{"compound": "Sr3In2Sn", "space_group": "Cmmm", "method": "DFT (r2SCAN)", "avg. Bader charge (Sr) [e]": 1.29, "avg. Bader charge (In) [e]": -1.11, "avg. Bader charge (Sn) [e]": -1.66}